(110) InAl₃Sb₄ surface (P4̄3m, cubic) by r2SCAN+rVV10 → surface energy γ 0.70 J/m^2
scandium tantalate (ScTaO₄) (I4̄m2, tetragonal), (112) facet by DFT (r2SCAN) → surface energy γ 1.21 J/m^2
MgSi2As2Br2 (R-3m), (0001) surface by r2SCAN+rVV10 → surface energy γ 0.11 J/m^2
(112̄2) Mn₃N surface (P6₃22, hexagonal) by DFT (r2SCAN) → surface energy γ 1.59 J/m^2
(100) CsK₂P surface (Fm3̄m, cubic), alternate slab termination by r2SCAN+rVV10 (remark: may be polar) → surface energy γ 0.57 J/m^2
(001) MgZn₃Se₄ surface (I4̄2m, tetragonal) by r2SCAN+rVV10 → surface energy γ 0.69 J/m^2
(101̄3) Rb₂Na₂Sn₂Sb₂BrCl surface (P3̄m1, trigonal) by r2SCAN+rVV10 (remark: may be polar) → surface energy γ 0.45 J/m^2
(211) Pd₁₆Se₇ surface (I4̄3m, cubic) by DFT (r2SCAN) (remark: perhaps lowered by a distortion) → surface energy γ 0.89 J/m^2
(103) Ga₂SnBi₂ surface (I4/mmm, tetragonal) by r2SCAN+rVV10 (remark: perhaps lowered by a distortion) → surface energy γ 0.45 J/m^2
(112̄0) wurtzite aluminum arsenide surface (P6₃mc, hexagonal) by DFT (r2SCAN) → surface energy γ 0.77 J/m^2
(0001) MnFeAl₄N₆ surface (R3m, rhombohedral) by DFT (r2SCAN) → surface energy γ 1.43 J/m^2
Au2Be (I4/mmm), (107) surface by DFT (r2SCAN) → surface energy γ 0.99 J/m^2
GeTe2 (Fdd2), (111) surface by DFT (r2SCAN) → surface energy γ 0.10 J/m^2
(102) Cu₂BeSiSe₄ surface (I4̄2m, tetragonal) by DFT (r2SCAN) → surface energy γ 0.44 J/m^2
Cu2GaAlSe4 (I-4), (110) surface by DFT (r2SCAN) → surface energy γ 0.45 J/m^2
Hf2CoRhSb2 (I-42d), (101) surface, no spin by DFT (r2SCAN) (remark: may be polar) → surface energy γ 1.93 J/m^2